Simulation summary

Within PBE, neutral interstitial H in In2AlN3 in Imm2 (30-atom supercell) is found to have a theoretical widest band gap in the vicinity of the Fermi level of 0.531 eV and a theoretical energy gap between occupied and unoccupied states of 0.000 eV.
Within r2SCAN, Y3Sc2AlN6 in P3m1 is found to have a theoretical widest band gap in the vicinity of the Fermi level of 0.565 eV and a theoretical energy gap between occupied and unoccupied states of 0.565 eV.
Within PBEsol, ScGaAlN3 in I4mm ((001) biaxial strain, ε∥ = -2%) is found to have a theoretical widest band gap in the vicinity of the Fermi level of 0.637 eV and a theoretical energy gap between occupied and unoccupied states of 0.637 eV.
KAgTe in P4/nmm was studied in HSE06, where its theoretical widest band gap in the vicinity of the Fermi level equals 1.662 eV and its theoretical energy gap between occupied and unoccupied states equals 1.662 eV.